Q: What does DFT-r2SCAN give for LaCuSi (I41md)?
A: The partial DOS of La 5d states at E_F per eV and La atom is 1.08, the partial DOS of La 4f states at E_F per eV and La atom is 0.083, the partial DOS of Cu 3d states at E_F per eV and Cu atom is 0.13 and the partial DOS of Si 3p states at E_F per eV and Si atom is 0.42.

Task: estimate the DFT-r2SCAN result for LaCo2Al3 (Cmcm).
Answer: partial DOS of La 5d states at E_F per eV and La atom 0.49, partial DOS of La 4f states at E_F per eV and La atom 0.042, partial DOS of Co 3d states at E_F per eV and Co atom 0.49 and partial DOS of Al 3p states at E_F per eV and Al atom 0.14

Task: estimate the DFT-r2SCAN result for Sc2NiIr5B2 (P4/mbm).
Answer: partial DOS of Sc 3d states at E_F per eV and Sc atom 0.23, partial DOS of Ni 3d states at E_F per eV and Ni atom 0.86, partial DOS of Ir 5d states at E_F per eV and Ir atom 0.25 and partial DOS of B 2p states at E_F per eV and B atom 0.083

Q: What does DFT-r2SCAN give for Hf2Co3Ga4 (Fmmm)?
A: The partial DOS of Hf 5d states at E_F per eV and Hf atom is 0.53, the partial DOS of Co 3d states at E_F per eV and Co atom is 0.82, the partial DOS of Ga 4s states at E_F per eV and Ga atom is 0.037 and the partial DOS of Ga 4p states at E_F per eV and Ga atom is 0.24.

Q: What does DFT-r2SCAN give for Fe3Pt12Ga (P4/mmm)?
A: The partial DOS of Fe 3d states at E_F per eV and Fe atom is 0.30, the partial DOS of Pt 5d states at E_F per eV and Pt atom is 0.75, the partial DOS of Ga 4s states at E_F per eV and Ga atom is 0.039 and the partial DOS of Ga 4p states at E_F per eV and Ga atom is 0.086.

Task: estimate the DFT-r2SCAN result for TaMnRuGa (F-43m).
Answer: partial DOS of Ta 5d states at E_F per eV and Ta atom 0.37, partial DOS of Mn 3d states at E_F per eV and Mn atom 0.79, partial DOS of Ru 4d states at E_F per eV and Ru atom 0.47, partial DOS of Ga 4s states at E_F per eV and Ga atom 0.017 and partial DOS of Ga 4p states at E_F per eV and Ga atom 0.15

Q: What does DFT-r2SCAN give for BaSrGaAl (Amm2)?
A: The partial DOS of Ba 5d states at E_F per eV and Ba atom is 0.85, the partial DOS of Sr 4d states at E_F per eV and Sr atom is 0.67, the partial DOS of Ga 4s states at E_F per eV and Ga atom is 0.021, the partial DOS of Ga 4p states at E_F per eV and Ga atom is 1.04 and the partial DOS of Al 3p states at E_F per eV and Al atom is 0.93.

Q: What does DFT-r2SCAN give for Sr2LaRh9 (R-3m)?
A: The partial DOS of Sr 4d states at E_F per eV and Sr atom is 0.18, the partial DOS of La 5d states at E_F per eV and La atom is 0.30, the partial DOS of La 4f states at E_F per eV and La atom is 0.052 and the partial DOS of Rh 4d states at E_F per eV and Rh atom is 0.97.

Task: estimate the DFT-r2SCAN result for Co5Ni4Pt4 (I4/m).
Answer: partial DOS of Co 3d states at E_F per eV and Co atom 0.81, partial DOS of Ni 3d states at E_F per eV and Ni atom 1.17 and partial DOS of Pt 5d states at E_F per eV and Pt atom 0.41

Q: What does DFT-r2SCAN give for MnPt2Zn (P4/mmm)?
A: The partial DOS of Mn 3d states at E_F per eV and Mn atom is 0.15, the partial DOS of Pt 5d states at E_F per eV and Pt atom is 0.19 and the partial DOS of Zn 3d states at E_F per eV and Zn atom is 0.011.

Q: What does DFT-r2SCAN give for Co3Pd2Ga8 (Cmmm)?
A: The partial DOS of Co 3d states at E_F per eV and Co atom is 0.52, the partial DOS of Pd 4d states at E_F per eV and Pd atom is 0.13, the partial DOS of Ga 4s states at E_F per eV and Ga atom is 0.033 and the partial DOS of Ga 4p states at E_F per eV and Ga atom is 0.17.

Task: estimate the DFT-r2SCAN result for NaZn4Sb3 (P63/mmc).
Answer: partial DOS of Zn 3d states at E_F per eV and Zn atom 0.002, partial DOS of Sb 5s states at E_F per eV and Sb atom 0.004 and partial DOS of Sb 5p states at E_F per eV and Sb atom 0.084

Q: What does DFT-r2SCAN give for YIrGe2 (Immm)?
A: The partial DOS of Y 4d states at E_F per eV and Y atom is 0.38, the partial DOS of Ir 5d states at E_F per eV and Ir atom is 0.30, the partial DOS of Ge 4s states at E_F per eV and Ge atom is 0.021 and the partial DOS of Ge 4p states at E_F per eV and Ge atom is 0.18.

Task: estimate the DFT-r2SCAN result for Sr2Pd6As3 (P-62m).
Answer: partial DOS of Sr 4d states at E_F per eV and Sr atom 0.14, partial DOS of Pd 4d states at E_F per eV and Pd atom 0.19, partial DOS of As 4s states at E_F per eV and As atom 0.023 and partial DOS of As 4p states at E_F per eV and As atom 0.24

Q: What does DFT-r2SCAN give for Zr2Ta2Rh (I4/mmm)?
A: The partial DOS of Zr 4d states at E_F per eV and Zr atom is 0.84, the partial DOS of Ta 5d states at E_F per eV and Ta atom is 0.99 and the partial DOS of Rh 4d states at E_F per eV and Rh atom is 0.45.

Task: estimate the DFT-r2SCAN result for Zr3Au2Al4 (C2/m).
Answer: partial DOS of Zr 4d states at E_F per eV and Zr atom 0.95, partial DOS of Au 5d states at E_F per eV and Au atom 0.12 and partial DOS of Al 3p states at E_F per eV and Al atom 0.18

Q: What does DFT-r2SCAN give for CaNb4O6 (P4/mmm)?
A: The partial DOS of Ca 3d states at E_F per eV and Ca atom is 0.034, the partial DOS of Nb 4d states at E_F per eV and Nb atom is 0.46 and the partial DOS of O 2p states at E_F per eV and O atom is 0.044.

Task: estimate the DFT-r2SCAN result for La2InSi2 (P4/mbm).
Answer: partial DOS of La 5d states at E_F per eV and La atom 0.51, partial DOS of La 4f states at E_F per eV and La atom 0.084, partial DOS of In 5s states at E_F per eV and In atom 0.22, partial DOS of In 5p states at E_F per eV and In atom 0.20 and partial DOS of Si 3p states at E_F per eV and Si atom 0.22

Q: What does DFT-r2SCAN give for Ca2Cu3Si (P6_3/mmc)?
A: The partial DOS of Ca 3d states at E_F per eV and Ca atom is 0.53, the partial DOS of Cu 3d states at E_F per eV and Cu atom is 0.097 and the partial DOS of Si 3p states at E_F per eV and Si atom is 0.36.

Task: estimate the DFT-r2SCAN result for Hf4RhCu (P4/mmm).
Answer: partial DOS of Hf 5d states at E_F per eV and Hf atom 0.49, partial DOS of Rh 4d states at E_F per eV and Rh atom 0.59 and partial DOS of Cu 3d states at E_F per eV and Cu atom 0.083

Q: What does DFT-r2SCAN give for LaCo2In5 (Immm)?
A: The partial DOS of La 5d states at E_F per eV and La atom is 0.28, the partial DOS of La 4f states at E_F per eV and La atom is 0.11, the partial DOS of Co 3d states at E_F per eV and Co atom is 0.97, the partial DOS of In 5s states at E_F per eV and In atom is 0.032 and the partial DOS of In 5p states at E_F per eV and In atom is 0.21.

Task: estimate the DFT-r2SCAN result for La2ScAl (P4mm).
Answer: partial DOS of La 5d states at E_F per eV and La atom 0.82, partial DOS of La 4f states at E_F per eV and La atom 0.10, partial DOS of Sc 3d states at E_F per eV and Sc atom 0.72 and partial DOS of Al 3p states at E_F per eV and Al atom 0.44

Task: estimate the DFT-r2SCAN result for Ti2AgC (R-3m).
Answer: partial DOS of Ti 3d states at E_F per eV and Ti atom 1.00, partial DOS of Ag 4d states at E_F per eV and Ag atom 0.097 and partial DOS of C 2p states at E_F per eV and C atom 0.067

Task: estimate the r2SCAN+rVV10 result for Y8NiTe4Se3 (R-3m).
Answer: partial DOS of Y 4d states at E_F per eV and Y atom 0.53, partial DOS of Ni 3d states at E_F per eV and Ni atom 0.11, partial DOS of Te 5s states at E_F per eV and Te atom 0.003, partial DOS of Te 5p states at E_F per eV and Te atom 0.086 and partial DOS of Se 4p states at E_F per eV and Se atom 0.040